{"formula": "Mg2ZnO3 (magnesium zinc oxide)", "sg": "Fddd, #70", "xc": "r2SCAN+rVV10", "formation energy [eV per atom]": -2.5}
{"formula": "WB2S4", "sg": "P3m1, #156", "xc": "r2SCAN+rVV10", "bulk modulus [GPa]": 59}
{"formula": "Hf3GaPbB3 (hafnium gallium lead boride)", "sg": "P321, #150", "xc": "r²SCAN", "shear modulus [GPa]": 106, "Young's modulus [GPa]": 254}
{"formula": "intermetallic Ba4Ir", "sg": "I41/amd, #141", "xc": "r2SCAN+rVV10", "volume [Å³ per atom]": 47}
{"formula": "ThSn2O4 (thorium tin oxide)", "sg": "I4/mmm, #139", "xc": "r²SCAN", "density [g/cm³]": 7.50, "energy above competing phases [meV/atom]": 72, "cohesive energy [eV/atom]": 5.93}
{"formula": "La3GdO4Cl4", "sg": "Pmm2", "xc": "r²SCAN", "formation energy [eV per atom]": -3.5}
{"formula": "anatase-type ZrO2", "sg": "I41/amd, #141", "case": "(213) facet", "xc": "r²SCAN", "surface energy [J/m²]": 1.2, "measured": "ZrO2 (monoclinic, P21/c): mean surface energy 1.9 J/m² (surface enthalpy, derived from experimental data)"}
{"formula": "Co6Ge2B", "sg": "Amm2", "xc": "r²SCAN", "surface energy of the lowest termination of the easiest face [J/m²]": 1.16, "work function of the lowest termination of the easiest face [eV]": 4.87}
{"formula": "MnFe3Si2 (manganese iron silicide)", "sg": "P-3m1, #164", "xc": "r²SCAN", "magnetic moment [μB per atom]": 0.5}
{"formula": "Na2Li8O5", "sg": "P4/nmm", "xc": "r²SCAN", "shear modulus [GPa]": 64, "Young's modulus [GPa]": 152}
{"formula": "LiY2FeO6 (lithium yttrium iron oxide)", "sg": "P21/c, #14", "xc": "HSE", "calculated band gap [eV]": 2.8}
{"formula": "Ca2ScSbN4", "sg": "P2/c, #13", "xc": "the study of doping limits (r2SCAN+rVV10, against HSE06's band edges)", "p-type doping limit above the valence-band top [eV]": 1.33, "n-type doping limit below the conduction-band bottom [eV]": 0.89, "lower doping limit [eV]": 0.89}
{"formula": "HgWS2 (mercury tungsten sulfide)", "sg": "P-6m2, #187", "xc": "r²SCAN", "shear modulus [GPa]": 20, "Young's modulus [GPa]": 51}
{"formula": "Ba4VN4", "sg": "P-1", "xc": "r²SCAN", "formation energy [eV per atom]": -1.0}
{"formula": "Ti12Mo4N15 (titanium molybdenum nitride)", "sg": "Fmm2, #42", "xc": "r²SCAN", "volume [Å³ per atom]": 10}
{"formula": "CoNi5Cu5ZnH6", "sg": "Pmmm", "xc": "r²SCAN", "largest atomic moment [μB]": 1.49, "magnetisation [T]": 0.00, "size of the spin polarisation at Fermi level [%]": 0.00, "lead of parallel spins over the best other order [meV per magnetic atom]": -79}
{"formula": "TiTa2WP4", "sg": "Pmm2", "xc": "r²SCAN", "magnetic moment [μB per atom]": 0.0}
{"formula": "BeCdGe2P4", "sg": "I-4, #82", "case": "(100) facet", "xc": "r²SCAN", "adsorption energy of whole H2 in r2SCAN [eV]": -0.07}
{"formula": "Ca15ZnO16 (calcium zinc oxide)", "sg": "F-43m, #216", "xc": "r2SCAN0", "volume [Å³ per atom]": 12}
{"formula": "Sc5SiTe5", "sg": "C2/m, #12", "xc": "r2SCAN+rVV10", "formation energy [eV per atom]": -1.3}
{"formula": "Mn4Co5Sb4 (manganese cobalt antimonide)", "sg": "I4/m, #87", "xc": "r²SCAN", "formation energy [eV per atom]": 0.0}
{"formula": "ordered Mg0.5Zn0.5O", "sg": "Cmmm, #65", "case": "(110) facet", "xc": "band alignment in G0W0 (on r2SCAN's bands)", "ionisation energy by G0W0 [eV]": 8.10, "electron affinity by G0W0 at the most stable face [eV]": 3.45}
{"formula": "Mg3CdB16", "sg": "Pm", "xc": "r2SCAN+rVV10", "calculated band gap [eV]": 0.2}
{"formula": "Zr2Nb3Si4", "sg": "P21/c", "xc": "r²SCAN", "shear modulus [GPa]": 117, "Young's modulus [GPa]": 289}
{"formula": "BaBiO3 (barium bismuth oxide)", "sg": "P-1, #2", "xc": "r²SCAN", "bulk modulus [GPa]": 87, "measured": "BaBiO3 (C2/m): bulk modulus 157 GPa (high-pressure X-ray diffraction)"}
{"formula": "K4Bi2Si2O7(CO3)2", "sg": "R-3m, #166", "xc": "r2SCAN+rVV10", "remark": "or more", "hole mass in the heaviest direction [mₑ]": 50}
{"formula": "InAsO4", "sg": "P2/c", "xc": "r2SCAN+rVV10", "electron effective mass [electron masses]": 0.24}
{"formula": "intermetallic RuAuAl2", "sg": "P4/mmm, #123", "case": "(110) facet", "xc": "r²SCAN", "work function [eV]": 4.8}
{"formula": "LiMgCd2BeInS6", "sg": "P2/m", "xc": "G0W0 from r2SCAN", "calculated band gap by G0W0 [eV]": 3.36}
{"formula": "Rb2V(PO4)2", "sg": "P-1, #2", "xc": "r2SCAN+U", "remark": "the magnetic order is undecided", "magnetic moment [μB per atom]": 0.1}
{"formula": "V2W3O14 (vanadium tungsten oxide)", "sg": "P21/m, #11", "xc": "r²SCAN", "electronic permittivity by r2SCAN": 5.68}
{"formula": "BiSbF7", "sg": "P1, #1", "xc": "derived from HSE06, and from the study of self-trapping (r2SCAN+rVV10, with the carrier's self-interaction removed), with any spin-orbit correction", "calculated band gap, with any spin-orbit shift, less the depth of the self-trapped electron's level [eV]": 1.21}